DFT results

[GGA-PBEsol] monoclinic Ti₃VZnAlC₂ (Cm, No. 8): volume = 13.0 Å³/atom
[HSE] GdPtP, (11-20) film, around 10 angstroms thick, outermost gadolinium swapped out for lanthanum: magnetic moment = 1.42 μB/atom
[r2SCAN-L] trigonal HfSTe (P3̄m1, No. 164), Bi_Te center, 1-in-8 replacement (remark: doubtful: it includes the strain energy of another functional's geometry): substitution energy = 1.65 eV
[HSE06+D3(BJ)] ZrTeHI (R3m), sheet, 2 layers (remark: doubtful): ionization potential = 3.61 eV
[GGA-PBEsol] NbFe4Pt5 (P4/mmm), (101) surface, 10.8 Å film: magnetic moment = 1.34 μB/atom
[r2SCAN+D3(BJ)-ATM] hexagonal Zr₃In (P6₃/mmc, No. 194), neutral In_Zr center (site 2 of 2), 32-atom cell, Zr-rich growth conditions: formation energy = 1.20 eV
[GGA-PBEsol] trigonal Zr₂SnPtSe₈ (P3m1, No. 156), neutral Oᵢ center, 36-atom supercell, elemental reference states (remark: doubtful: it includes the strain energy of another functional's geometry): formation energy = -1.93 eV
[PET-OMat-S (machine-learned potential)] (001) monoclinic RhPt₂Pd₈ surface (C2/m, No. 12), slab thickness = 11.8 Å: surface energy = 1.78 J/m2